DFT results

When Mn5Co3 (No. 65) is calculated with DFT-r2SCAN, the mean Bader basin volume (Mn) is 11.7 Å³ and the mean Bader basin volume (Co) is 13.1 Å³.

We ran r2SCAN+rVV10 on La4PdTe3 (No. 65) and found that its mean Bader basin volume (La) is 24.5 Å³, its mean Bader basin volume (Pd) is 36.3 Å³ and its mean Bader basin volume (Te) is 42.0 Å³.